Formula	System	Method	Remark	Result
(101) surface of α-cristobalite SiO<sub>2</sub> with 4.9 NH<sub>2</sub> groups per nm²	band of the symmetric C-H stretch of CH3 bonded to Si (3 modes per cell) at the reacting site after the step N-H* + SiMe3(NMe2) → N-SiMe3* + HNMe2, 1.6 nm² cell	r2SCAN+rVV10	such values missed their lab check in r2SCAN+rVV10; one of several forms of this termination; the product may have lower forms	harmonic freq. (intensity-weighted avg.) 3009 cm-1; anharmonic wavenumber estimated from a Morse potential 2881 cm-1; harmonic frequency of the deuterated isotopologue (D replacing H) 2161 cm-1
CH<sub>3</sub>-terminated Si(111) (one CH<sub>3</sub> per surface Si atom)	band of the rock of CH3 bonded to Si (18 modes per cell), 1.2 nm² cell	DFT-PBEsol	-	harmonic freq. (intensity-weighted avg.) 725 cm-1